Computed values

| Crystal | Space group | System | Theory | Work function [eV] |
|---|---|---|---|---|
| LaGa2Si2 | P-3m1, trigonal | (10-11) surface plane, 13.0 Å thin film | mBEEF | 3.9 |
| V2RhPd2 | I4/mmm, tetragonal | (110) surface plane, 3.8 Å thin film | PBEsol | 4.8 |
| ZrIn2 | I4_1/amd, tetragonal | (001) surface plane, 6.8 Å thin film | HSE06 | 3.9 |
| Y5Au4Al | P4/mmm, tetragonal | (101) surface plane, 7.0 Å thin film | r2SCAN | 3.4 |